Task: estimate the TPSS result for hexagonal N1 Sc1 Ti1 in P-6m2, no. 187 (remark: doubtful: it includes the strain energy of another functional's geometry).
Answer: formation energy -1.20 eV per atom

Task: estimate the HSE06 hybrid DFT result for hexagonal Co1 In2 Zr6 in P-62m, no. 189.
Answer: formation energy -0.24 eV per atom

Q: What does PET-MAD-S 1.6 (machine-learned potential) give for tetragonal ordered PtSe0.75S0.25 in I-42m, no. 121?
A: The formation energy is -0.40 eV per atom.

Q: What does r2SCAN meta-GGA give for triclinic ordered BaSb0.5As1.5Bi in P1, no. 1?
A: The formation energy is -0.64 eV per atom.

Q: What does DFT (PBEsol) give for tetragonal Cu3 Fe1 in P4/mmm, no. 123?
A: The formation energy is 0.20 eV per atom.

Q: What does SCAN+rVV10 give for orthorhombic ordered Mg0.25Hg0.75S0.5Te0.5 in Amm2, no. 38?
A: The formation energy is -0.42 eV per atom.

Task: estimate the r2SCAN meta-GGA result for Zr3TeSe2 in R32.
Answer: formation energy -1.34 eV per atom

Q: What does MACE-MPA-0 (machine-learned potential) give for cubic Al1 Cu2 Pt1 in F-43m, no. 216?
A: The formation energy is -0.47 eV per atom.